{"formula": "trigonal SrMgPt2Si2", "sg": "P-3m1, no. 164", "xc": "r2SCAN+D3(BJ)-ATM+SOC", "average DOS within approximately ±0.2 eV of the Fermi level [states/eV per atom]": 0.364}